{"compound": "CuGaSSe", "space_group": "Cc", "system": "under +0.75% of biaxial strain in the (001) plane ({001} on the underlying tetragonal axes)", "method": "GGA-PBE", "lattice parameter a [angstrom]": 7.865, "b [angstrom]": 7.868, "length of lattice vector c [angstrom]": 6.674}
{"compound": "Sn3Ge5", "space_group": "P-43m", "method": "r2SCAN meta-GGA", "density [g/cm³]": 5.479, "⟨dNN⟩ [angstrom]": 2.559, "lattice parameter a [angstrom]": 6.018, "mean nearest-neighbour (NN) distance of tin for a coordination number of 4 [angstrom]": 2.640}
{"compound": "ruthenium disulfide (RuS2)", "space_group": "Pnnm", "method": "HSE06 hybrid DFT", "calculated largest energy gap near the Fermi level [eV]": 1.747, "calculated ε(lowest unoccupied) − ε(highest occupied) [eV]": 1.747, "experiment": "RuS2 (pyrite, Pa-3): band gap = 1.25 eV (n-type)"}
{"compound": "β-titanium", "method": "optB88-vdW", "density of states within about 0.4 eV of the Fermi energy [states/eV per atom]": 2.243}
{"compound": "AlGaInP3", "space_group": "P3m1", "system": "scandium incorporated on the indium sublattice (Sc_In), 1 in 4", "method": "GGA-PBE", "calculated largest energy gap near the Fermi level [eV]": 1.469, "calculated ε(lowest unoccupied) − ε(highest occupied) [eV]": 1.469}
{"compound": "tetragonal lanthanum oxychloride", "space_group": "P4/nmm", "system": "(100) face, 4.1 Å film", "method": "HSE06@PBE", "E_vac − E_CBM [eV]": 1.13}
{"compound": "rutile-type zirconia", "system": "(001) face, 6.5 Å film", "method": "GGA-PBE", "E_vac − E_CBM [eV]": 2.47, "experiment": "ZrO2 (phase not stated): electron affinity = 2.5 eV"}
{"compound": "PdAuSn8", "space_group": "C222", "system": "(100) surface, 6.6 Å film", "method": "PET-OMat-S (machine-learned potential)", "surface formation energy [J/m^2]": 0.36}
{"compound": "TaNb3As2P2", "space_group": "Pmm2", "method": "r²SCAN+rVV10", "density of states within about 0.4 eV of the Fermi energy [states/eV per atom]": 0.231}
{"compound": "PtCoSi2", "space_group": "Pmn2_1", "system": "(100) face, 6.8 Å film", "method": "GGA-PBEsol", "density of states within about 0.2 eV of the Fermi energy [states/eV per atom]": 0.567}
{"compound": "ordered Ni2Ge0.25Si0.75", "space_group": "Pm", "method": "revTPSS", "density of states within about 0.4 eV of the Fermi energy [states/eV per atom]": 0.431}
{"compound": "ZnGeAs2", "space_group": "R3m", "system": "(11-20) surface, 4.0 Å film", "method": "GGA-PBE", "E_vac − E_VBM [eV]": 5.38}
{"compound": "GaAlN2", "space_group": "P4/mmm", "system": "(110) surface, 10.3 Å film", "method": "DFT-LDA", "calculated minimum vertical band gap [eV]": 1.213}
{"compound": "α-CdSO4", "space_group": "Pmn21", "system": "(100) surface, 9.9 Å film", "method": "GGA-PBE", "⟨dNN⟩ [angstrom]": 1.620, "distance between the top and bottom atomic planes of the slab [angstrom]": 8.954, "separation of the closest pair of atoms [angstrom]": 1.480}
{"compound": "lithium manganese phosphate (LiMnPO4)", "space_group": "I-4", "system": "(100) face, 12.1 Å film", "method": "PET-OMat-S (machine-learned potential)", "surface formation energy [J/m^2]": 0.60}
{"compound": "Ti2ZrN3", "space_group": "P-3m1", "system": "(10-10) face, 8.0 Å film", "method": "PW91", "density of states within about 0.2 eV of the Fermi energy [states/eV per atom]": 0.533}